Calculated properties

Task: estimate the PBE0-D3(BJ)//ωB97X-D3(BJ) result for gaseous OsO⁻ (quartet, anion of: osmium monoxide) (remark: the doublet is spin-contaminated, so the true gap may differ much).
Answer: electronic energy of the doublet relative to the quartet 0.43 eV

Task: estimate the PBE0-D3(BJ)//ωB97X-D3(BJ) result for gaseous MoCpBr⁺ (quartet, cation of: bromo(cyclopentadienyl)molybdenum) (remark: the doublet is spin-contaminated, so the true gap may differ much).
Answer: electronic energy of the doublet relative to the quartet 0.59 eV

Task: estimate the ωB97M-V//ωB97X-D3(BJ) result for gaseous PtS⁺ (quartet, cation of: platinum monosulfide) (remark: the doublet is spin-contaminated, so the true gap may differ much).
Answer: electronic energy of the doublet relative to the quartet 0.18 eV

Task: estimate the B2GP-PLYP-D3(BJ)//ωB97X-D3(BJ) result for gaseous TaMeCl (name: chloro(methyl)tantalum) (remark: the doublet is spin-contaminated, so the true gap may differ much; a ground state's spin is unsure).
Answer: electronic energy of the doublet relative to the quartet 0.03 eV